{"compound": "two-atom system of uncharged H and Si in free space", "system": "lowest-energy spin-unrestricted solution found", "method": "scalar-relativistic ωB97M-V", "remark": "unlike r2SCAN's", "number of spin-up minus spin-down electrons with the atoms 0.5 Å apart": 1}
{"compound": "gas-phase dissociation ReO(NMe2)⁺ → Re(NMe2)⁺ + O", "method": "ωB97M-V//ωB97X-D3(BJ)", "remark": "not checked against measurements; a ground state's spin is unsure", "ΔE_diss(0 K) [eV]": 6.22}
{"compound": "O vacancy near the monoclinic-HfO2(001)/amorphous-SiO2 interface", "system": "2.5 Å into the monoclinic HfO2 from interface 1, total charge 0, reaction: among the atoms of the O vacancy + H2, a step that breaks Hf-H and forms Hf-H and Hf-H", "method": "HISS", "remark": "one path at one site in one model; a more direct path may be much lower; the start was held apart, and is no minimum; a doubtful saddle; no saddle lies above both ends; not checked against measurements", "forward activation energy [eV]": 0.00}
{"compound": "Si(100)-(2×1), with one Cl on each dimer atom", "system": "MoO2Cl2 adsorbed, 1.18 nm² cell, gas at 10 Pa", "method": "transition-state theory on rev-vdW-DF2//r2SCAN+rVV10", "remark": "not checked against measurements", "common logarithm of the fraction of sites occupied by the intact molecule at equilibrium at 250 °C, disregarding reactions": -10.6}
{"compound": "Sr-doped monoclinic ZrO2 (P21/c) with Sr on 6.25% of cation sites and charge-compensating vacancies on 3.12% of O sites", "system": "coherent with the (001) plane of the polar phase at 0% biaxial strain, in its own most stable orientation, one SQS supercell (Zr30Sr2O62)", "method": "HSE06 on r2SCAN+rVV10 geometries", "remark": "not checked against measurements", "theoretical band gap (counting any defect levels) [eV]": 4.86}
{"compound": "porous OSG (SiCOH) network of composition Si27C18O45H54 with three Si atoms for every two methyl groups", "system": "one H2O molecule, most favorable site in one cell, center to nearest glass atom 2.77 Å before insertion, shortest contact after insertion 2.15 Å for H–O, no thermal motion", "method": "r2SCAN+rVV10", "remark": "the glass is a bond-switching model", "rigid-host harmonic ω_max of the guest [cm⁻¹]": 3820, "2nd highest harmonic normal-mode frequency of the gas species with the glass network fixed [cm⁻¹]": 3720, "3rd highest harmonic frequency from the guest-only partial Hessian [cm⁻¹]": 1630, "4th highest harmonic vibrational wavenumber of the guest in the rigid glass [cm⁻¹]": 420, "5th highest harmonic vibrational wavenumber of the guest in the rigid glass [cm⁻¹]": 340, "6th highest harmonic vibrational wavenumber of the guest in the rigid glass [cm⁻¹]": 280}
{"compound": "isolated slab with 8 metal-atom layers built from bulk P21/c Hf0.5Zr0.5O2 in the (011) orientation", "system": "Hf and Zr ordered in alternating planes, 2 × (O → 2 F) per face per 38 Å² surface cell", "method": "r2SCAN+rVV10", "remark": "not checked against measurements", "specific surface energy (mean of both faces, relative to the crystal and free HF and H2O at 0 K) [J m⁻²]": -0.35, "E_rel w.r.t. bulk monoclinic P21/c, HF(g) and H2O(g) at 0 K [meV per cation]": -101.6, "reaction energy relative to the bare film per O replaced by 2 F, consuming HF and releasing H2O (negative if favorable) [eV]": -2.622, "magnitude of the vacuum-level step across the film [eV]": 0.01, "ionization energy shift with respect to the bare film (referenced to the bulk band edge, average of both faces) [eV]": 3.34}
{"compound": "H-covered Si(110) surface, apart from the reacting sites", "system": "reaction Ge2H6(g) → GeH3* + GeH3* (dissociative adsorption) at two bonded surface atoms (bare Ge and bare Ge), surface cell area 1.25 nm²", "method": "transition-state theory on r2SCAN+rVV10", "remark": "this method missed its lab check on barriers", "log10 of the rate coefficient in s⁻¹ for crossing the barrier out of the adsorbed state at 800 °C": 9.1, "log10 of the rate coefficient in s⁻¹ for crossing the barrier out of the adsorbed state at 1000 °C": 9.6}
{"compound": "adlayer of iPr-amd on Cu(111)", "system": "1.41 nm² cell, iPr-amd: N,N'-diisopropylacetamidinate", "method": "r2SCAN+rVV10//rev-vdW-DF2", "remark": "not checked against measurements; the surface itself rearranges; at best metastable in rev-vdW-DF2; a forced packing, past saturation", "adlayer energy of formation normalized per adsorbate, 2.8 adsorbates per nm², reference gases CH4, NH3 and H2 [eV]": 8.96}
{"compound": "a-SiO2 with an OH site density of 4.1 sites/nm²", "system": "reaction O-H* + WCl5 → O-WCl4* + HCl, lateral cell area 1.45 nm², under 10 Pa of gas", "method": "transition-state theory on r2SCAN+rVV10", "remark": "this method missed its lab check on sticking probabilities; a lower path may exist; one patch of a glass that a learned potential made; the saddle may be that of another motion; the slab has a lower form", "base-10 logarithm of the per-site net rate in s⁻¹ at 150 °C, assuming no competing reactions": 4.1, "base-10 logarithm of the per-site net rate in s⁻¹ at 250 °C, assuming no competing reactions": 4.0, "base-10 logarithm of the per-site net rate in s⁻¹ at 350 °C, assuming no competing reactions": 3.6, "base-10 logarithm of the per-site net rate in s⁻¹ at 450 °C, assuming no competing reactions": 3.2}
{"compound": "net ALD reaction RuCl2(CO)3(g) + 4 Al(CH3)3(g) → RuAl2(s) + 8 CH3(g) + 3 CO(g) + 2 Al(CH3)2Cl(g)", "method": "ωB97M(2) with measured sublimation enthalpies and rev-vdW-DF2's formation energy of the solid", "remark": "the same calculation in ωB97M-V missed its lab check", "298 K reaction enthalpy [eV]": 10.90}
{"compound": "NbBr3* on Si-terminated NbSi2(10-12)", "method": "detailed balance with unit sticking on rev-vdW-DF2", "remark": "this method missed its lab check on binding energies; the surface itself rearranges", "log10 k_des (s⁻¹) at 200 °C": -29.3, "log10 k_des (s⁻¹) at 300 °C": -20.9, "log10 k_des (s⁻¹) at 400 °C": -15.1}
{"compound": "interstitial H in non-crystalline In-Ga oxide of metal ratio In:Ga = 1:5", "system": "180-atom model no. 3", "method": "HISS + transition-state theory with r2SCAN prefactors", "remark": "a learned potential made the glass; the activation energy is too high, to judge by measurements; the highest saddle's energy is only estimated", "log₁₀ Dq (cm² s⁻¹), q = +1, at 100 °C": -24.5, "log₁₀ Dq (cm² s⁻¹), q = +1, at 200 °C": -19.4, "log₁₀ Dq (cm² s⁻¹), q = +1, at 300 °C": -16.0, "log₁₀ Dq (cm² s⁻¹), q = +1, at 400 °C": -13.7}
{"compound": "polar orthorhombic (Pca21) ZrO2 with Y on 3.12% of the cation sites, Sc on 3.12% of the cation sites and compensating vacancies on 1.56% of the O sites", "system": "stress-free, one quasi-random Zr30YScO63 cell, single domain, axis 1 the long one and 3 along the polarization as counted from fluorite", "method": "hybrid DFT (HSE06)", "remark": "not checked against measurements", "d33 [pm/V]": -1.3, "d31 [pm/V]": -3.6, "d32 [pm/V]": -2.3, "d15 [pm/V]": -3.5, "d24 [pm/V]": 7.7, "effective d33,f of a film clamped by its substrate, along c [pm/V]": -3.04}
{"compound": "Ti", "space_group": "P63/mmc", "system": "interstitial H, another low site, H next to 4 Ti, 1.76 Å from the nearest ideal Ti site", "method": "PBEsol on rescaled r2SCAN geometries", "remark": "not checked against measurements", "energy relative to the most stable r2SCAN site (H with 6 Ti neighbors) excluding zero-point energy [eV]": 0.12}
{"compound": "shorted MIM capacitor with a wurtzite GaN(0001) dielectric and Pt(111) electrodes", "system": "single-domain slab with 8 cation planes, fcc platinum strained to fit it, atomically abrupt interfaces, plane 1 at the tail end of the polarization vector", "method": "r2SCAN+rVV10", "remark": "not checked against measurements", "polar cation–anion offset (out of plane, cation plane no. 7) [Å]": 0.64, "polar cation–anion offset (out of plane, cation plane no. 8) [Å]": 0.69}
{"compound": "one W atom on free-standing monolayer 1T-TiS2 with two S vacancies, one in each face and as close as they can be", "method": "rev-vdW-DF2 on r2SCAN+rVV10 geometries", "remark": "not checked against measurements; the empty opening is metastable; a trap on the path costs more to leave; assumes that the spin changes freely", "through-plane migration barrier across the sheet from the landing site [eV]": 1.11}
{"compound": "wurtzite aluminum nitride", "space_group": "P63mc", "system": "Ge-for-N substitution, charge +1, spin 1, about Cs symmetry, nucleus: Al with 3 N at 1.86 to 1.88 Å and 1 Ge at 2.28 Å, 2.28 Å from the atom with the most spin", "method": "DD-PBE0 on HSE06 geometries", "net spin within the atom's Voronoi cell [electrons]": 0.055}
{"compound": "an extra Re atom in amorphous Ti37Al27C36", "system": "relaxed from the largest voids, mean over sites", "method": "DFT (r2SCAN)", "remark": "not checked against measurements; a learned potential made the glass", "dissolution energy relative to bulk Re [eV]": 0.04}
{"compound": "two-atom system of uncharged Sc and Zr in free space", "system": "lowest-energy spin-unrestricted solution found", "method": "scalar-relativistic Hartree-Fock", "remark": "unlike r2SCAN's", "number of spin-up minus spin-down electrons with the atoms 1.6 Å apart": 5, "number of spin-up minus spin-down electrons with the atoms 2 Å apart": 7, "number of spin-up minus spin-down electrons with the atoms 2.2 Å apart": 7}
{"compound": "CF3CHCF + H dissociation channel of the isolated CF3CH=CHF molecule", "system": "parent molecule: (E)-1,3,3,3-tetrafluoropropene", "method": "r2SCAN-D4//ωB97X-D3(BJ)", "remark": "not checked against measurements", "D_0 [eV]": 4.61}
{"compound": "3C-SiC (F-43m) with Te on 1.56% of the C sites (7.6×10²⁰ cm⁻³)", "system": "periodic array of neutral dopants, at the undoped r2SCAN lattice, no spin-orbit coupling", "method": "TASK on r2SCAN geometries", "remark": "the same calculation in HSE06 missed its lab check", "optical (conductivity) effective mass of electrons [m₀]": 0.348, "Drude plasma frequency [eV]": 2.45}
{"compound": "α-quartz GeO2", "space_group": "P3121", "system": "Al on Ge's site, in its lowest form at each charge", "method": "hybrid DFT (HSE06)", "remark": "not checked against measurements", "lowest principal elastic dipole moment at charge -1 and EF = Ev (positive sign: defect expands the lattice) [eV]": -0.1, "intermediate principal value of the force dipole tensor (elastic dipole, positive for dilation of the crystal) in the -1 charge state, EF at the valence band top [eV]": 0.8, "highest principal component of the elastic dipole tensor, P_max (charge state -1, Fermi level at the valence band maximum, positive for expansion of the host) [eV]": 2.0}
{"compound": "platinum (Pt)", "space_group": "Fm-3m", "system": "boron interstitial at a coherent twin boundary (CTB) lying on (111)", "method": "RPBE on r2SCAN geometries", "remark": "not checked against measurements", "minimum segregation energy over the fault sites (E_seg < 0 when bound) [eV]": -0.099}
{"compound": "surface step SiN(ads) → N(ads) + Si(ads) on Mo3Si(110) with Si termination", "method": "optB88-vdW//rev-vdW-DF2", "remark": "not checked against measurements", "ΔrE for separately adsorbed species [eV]": 0.43}
{"compound": "InGaZnO4 (amorphous)", "system": "Ga atom (bonded to 4 O; 2.90 Å from the defect) at an O vacancy holding one H (charge -1; as H on metal; the missing O was bonded to 2 Ga and 1 Zn; nearest metals Ga at 1.9 Å, Zn at 2.5 Å, Ga at 2.9 Å, Ga at 3.1 Å and In at 3.6 Å)", "method": "DFT (r2SCAN)", "remark": "not checked against measurements; a learned potential made the glass; metals trap two of the electrons, and in HSE06 such forms are almost never as stable as charge +1; includes a lasting rearrangement of the glass; without the cell's charged background, about 0.2 eV higher per unit of positive charge; with the core hole its sign may differ", "initial-state gallium 1s core-electron binding energy minus its mean value in the film without defects [eV]": 0.17, "defect-induced initial-state shift in the Ga 1s binding energy of the same atom [eV]": 0.16}
{"compound": "adlayer of WCp on W(110)", "system": "1.78 nm² surface supercell", "method": "optB88-vdW//rev-vdW-DF2", "remark": "not checked against measurements", "average formation energy per adsorbate at a coverage of 5.1 nm⁻², relative to bulk W and gas-phase CH4 and H2 [eV]": 5.35}
{"compound": "OH⁻ + AlCl2 fragmentation channel of gas-phase AlCl2(OH)⁻", "method": "ωB97M-V//ωB97X-D3(BJ)", "remark": "not checked against measurements", "ΔE_diss(0 K) [eV]": 4.55}
{"compound": "β-Si3N4(0001) surface with OH and NH densities of 6.0 and 6.0 nm⁻², respectively", "system": "H2O adsorbed on a full inhibitor layer of (dimethylamino)trimethylsilane (bound by SiMe3(NMe2) + H* → SiC3H9* + C2H7N; 2.0 per nm²), 1.50 nm² surface unit cell", "method": "transition-state theory on optB88-vdW//r2SCAN+rVV10", "remark": "r2SCAN+rVV10 missed its lab check on layers' densities and losses; the slab has a lower form", "lg(k_des/s⁻¹), molecular desorption, T = 150 °C": 12.5}
{"compound": "(01-12) face of α-AlF3 after addition of one AlF3 formula unit", "system": "reaction AlI* + 2 F* → AlF2I(g) at the added Al atom (originally bonded to 5 F), surface unit cell of 1.92 nm²", "method": "RPBE//r2SCAN+rVV10", "remark": "not checked against measurements", "desorption energy (E_des) of the etch product [eV]": 1.62}
{"compound": "rutile TiO2 with 1 Zn for Ti and 1 O vacancy in 12 formula units", "system": "lowest arrangement found, stress-free, space group Pm, the ideal rutile cell's axes a ≤ b", "method": "DFT (PBEsol)", "remark": "not checked against measurements; the cell is polar, so this may be a frozen ferroelectric's response; undoped rutile TiO2 comes out much too soft; includes local shifts around the defects", "ionic contribution to the polarization based on formal charges [μC/cm2]": 14.3}
{"compound": "gas-phase reaction AlMe2(StBu) → AlMe2 + StBu", "method": "a collision-limit estimate on PBE0-D3(BJ)", "remark": "not checked against measurements", "log₁₀ of the upper-bound high-pressure-limit rate coefficient in s⁻¹ at 200 °C": -22.2, "log₁₀ of the upper-bound high-pressure-limit rate coefficient in s⁻¹ at 300 °C": -15.0, "log₁₀ of the upper-bound high-pressure-limit rate coefficient in s⁻¹ at 400 °C": -10.0}